{"compound": "Si3H8 on a ScSi(010) surface terminated by both Sc and Si atoms (indexed with c < a < b)", "method": "rev-vdW-DF2", "remark": "some starts fell apart, so it may be short-lived", "closest Si(ads)–Sc(surf) contact [Å]": 2.72, "closest H(ads)–Sc(surf) contact [Å]": 1.96, "longest intra-adsorbate Si-H bond length [Å]": 1.73, "internal Si-Si bond length of the adsorbate [Å]": 2.37}
{"compound": "ZrO2 (polar orthorhombic, No. 29) doped with La and Mo on 6.25% and 3.12% of the cation sites respectively", "system": "fully relaxed (zero stress), one Zr29La2MoO64 SQS realization, single ferroelectric domain, Voigt axes 1 ∥ long lattice vector and 3 ∥ P counted from fluorite", "method": "DFT (r2SCAN)", "remark": "not checked against measurements", "piezoelectric stress coefficient e33 [C/m2]": -1.71, "piezoelectric stress coefficient e31 [C/m2]": -2.49, "piezoelectric stress coefficient e32 [C/m2]": -2.03, "piezoelectric stress coefficient e15 [C/m2]": -0.42, "piezoelectric stress coefficient e24 [C/m2]": 0.64}
{"compound": "amorphous InGaZnO4 (cooled at 3 K/ps)", "system": "O atom (bonded to 1 Ga and 3 Zn at 1.85 to 2.12 Å), defect-free, quenched sample 5", "method": "r²SCAN with semicore states", "remark": "such values missed their lab check; a learned potential made the glass", "¹⁷O quadrupolar coupling constant C_Q [MHz]": -3.47}
{"compound": "Si(100)-(2×1), with one H on each dimer atom", "system": "etch step (*Ge)(*Si)(*SiH)SiF + HF(g) → (*Ge)(*SiH)SiF2 + *SiH (HF breaking the Si-Si back bond; Ge in place of one of the site's Si neighbours), 1.18 nm² cell", "method": "r²SCAN+rVV10", "new Si–F bond length in the product [Å]": 1.60, "new Si–H bond length in the product [Å]": 1.49}
{"compound": "CH3C(CH2)CH3 adsorbed on the Mo (321) facet", "method": "rev-vdW-DF2", "closest C(ads)–Mo(surf) contact [Å]": 2.20, "longest C-C bond length in the adsorbate [Å]": 1.52}
{"compound": "bare (-111) surface of the monoclinic polymorph of HfO2", "system": "ordered monolayer of the carboxylic acid C3H6O2 (R-COOH → RCOO* + H*, R = ethyl, H* on a surface anion), 4.58 × 10¹⁴ molecules/cm², 2 per cell", "method": "BEEF-vdW on rev-vdW-DF2 geometries", "remark": "not checked against measurements", "average reaction energy per adsorbate (uncoated surface and gas as reference, negative = favourable) [eV]": -1.73}
{"compound": "beta-Si3N4", "system": "S_N defect, +1 charged defects on the threefold-axis N site (2c), 1×10^20 per cm³, phonon scattering by free carriers not included", "method": "PBEsol (partly with r²SCAN force constants) + T-matrix and Boltzmann transport", "remark": "the same calculation in r2SCAN missed its lab check on dopants that give free carriers; this method makes the pure crystal's conductivity far too high", "average defect scattering rate of 2 THz phonons from mass contrast alone [ns⁻¹]": 0.068, "average defect scattering rate of 3 THz phonons from mass contrast alone [ns⁻¹]": 0.44, "average defect scattering rate of 4 THz phonons from mass contrast alone [ns⁻¹]": 1.0, "average defect scattering rate of 6 THz phonons from mass contrast alone [ns⁻¹]": 14, "average defect scattering rate of 8 THz phonons from mass contrast alone [ns⁻¹]": 39, "average defect scattering rate of 12 THz phonons from mass contrast alone [ns⁻¹]": 27}
{"compound": "[AsO2(HO2)2]⁻ anion in water", "system": "tetrahedral, singlet, ligand bound by 2 O, protonated at O ×2; ligand, in any protonation state: peroxide", "method": "ωB97M-V/SMD//B3LYP-D4 with 12 explicit outer waters", "total charge on the outer waters from IAO population analysis [e]": -0.16}
{"compound": "inward migration of O at the C54-TiSi2(111) surface with Si termination", "system": "axes a < b < c, the most weakly bound atom of an adsorbed layer of 10.3 O atoms/nm² (7 per cell), with the others left on the surface, from its most stable site up to 2.15 Å deep to that 2.15 to 4.3 Å deep", "method": "r²SCAN+rVV10 on rescaled rev-vdW-DF2 geometries", "remark": "not checked against measurements; the clean surface is partly reconstructed; metastable, as a structure with another adatom moved lies lower", "overall ΔE‡ (no ZPE correction) [eV]": 1.94}
{"compound": "decomposition of adsorbed Ta(NH3)Br4 to adsorbed Ta(NH3)Br3 and adsorbed Br on the nitrogen-terminated (10-11) face of ε-TaN", "method": "optB88-vdW//rev-vdW-DF2", "remark": "the same calculation in rev-vdW-DF2 missed its lab check", "intrinsic activation energy of the surface step, from the adsorbed reactant [eV]": 0.00}
{"compound": "dissociation of adsorbed cyclo[C(C(C)(CH3))CHCHC(CO)CHCH] into cyclo[C(C(C)(CH2))CHCHC(CO)CHCH]* and H* on Ru(10-11)", "method": "harmonic transition-state theory on RPBE//rev-vdW-DF2", "log10 k_f(200 °C) in s⁻¹": 4.4, "log10 k_f(300 °C) in s⁻¹": 5.9, "log10 k_f(400 °C) in s⁻¹": 6.9, "log10(k_rev/s⁻¹) at 300 °C, per site at unit coverages": 4.6}
{"compound": "monoclinic ZrO2", "space_group": "P2_1/c", "system": "(V_O–Ge_Zr) defect complex, charge -2, on the O site with 3 Zr at 2.05 to 2.16 Å, atom: O with 1 Ge at 1.96 Å and 2 Zr at 2.02 to 2.14 Å, 2.0 Å from the defect", "method": "DFT (r2SCAN)", "remark": "the vacancy's electrons may be shared out unevenly", "net Bader charge on O in the ground state [e]": -1.30, "change in O Bader charge relative to the perfect crystal [e]": 0.00}